First-principles data

Q: What does r2SCAN give for NZr2 [#136]?
A: The formation energy is -1.39 eV/atom.

Q: What does r2SCAN give for HfSb [#194]?
A: The resistivity at 300 K of a square wire 8 nm wide in r2SCAN is 25.6 μΩ cm.

Task: estimate the an optimally tuned hybrid (PBE-based) result for In2PbSe4 [#66].
Answer: tuned share of exact exchange at short range 26.5 % and spread of the Wannier function that it's tuned on 4.16 Å²

Q: What does r2SCAN give for Nb2O5 [I41/amd]?
A: The net magnetic moment is 0.00 μB/atom.

Q: What does r²SCAN+rVV10 give for KLi2NaO8S2 [#164] (remark: without LO-TO splitting)?
A: The highest zone-center phonon frequency is 1163 cm-1.

Q: What does DD-r²SCANH with spin-orbit coupling give for calciotantite (CaO11Ta4)?
A: The excess of the least direct gap over the band gap by DD-r2SCANH is 0.16 eV.

Task: estimate the r2SCAN result for Cu2HgSe4Si [#121].
Answer: net magnetic moment 0.00 μB/atom

Task: estimate the r²SCAN, for the best-conducting or the mean polarisation result for Mg3NiPt2Sn3 [#119] (remark: above a zero of ε1 at 2.95 eV that is too damped to count).
Answer: energy of the lowest plasmon for the best-conducting or the mean polarisation 14.85 eV

Q: What does PBEsol give for H5Na2Pd [#123]?
A: The logarithmic mean energy of the phonons that couple is 72.7 meV and the product of λ and the phonons' mean square energy is 2799 meV².

Task: estimate the r2SCAN result for F3PbRb [#161].
Answer: density 5.66 g/cm³, energy above competing phases 15 meV/atom and cohesive energy 3.93 eV/atom

Task: estimate the rev-vdW-DF2 result for IMoSeTe3 [#2].
Answer: formation energy -0.24 eV/atom

Task: estimate the r2SCAN result for AuMn2Zn [#225].
Answer: density 9.99 g/cm³, energy above competing phases 69 meV/atom, cohesive energy 3.04 eV/atom and states at Fermi level 0.52 per eV per atom